Calculated properties

* NaLi2MoF6 in R-3, -3% [0001] uniaxial strain: r2SCAN net spin moment 0.30 μ_B/atom
* Tl2VF6 in Fm-3m, +1.6% [111] uniaxial strain, lateral dimensions fixed: optB88-vdW net spin moment 0.11 μ_B/atom
* CuF3 in C2/m, -2.4% (001) biaxial strain: r²SCAN+rVV10 net spin moment 0.50 μ_B/atom
* Ni4Ag in R-3m: PBEsol net spin moment 0.47 μ_B/atom
* CoAg2Cu in P4/mmm: WC net spin moment 0.45 μ_B/atom
* MgLu2IrO6 in R-3, at the lattice parameters of MgLu2CoO6: PBEsol net spin moment 0.06 μ_B/atom
* CdCuO2 in I-42d: HSE06 net spin moment 0.25 μ_B/atom
* Y2TiNbSi2 in P-4m2: optB88-vdW net spin moment 0.00 μ_B/atom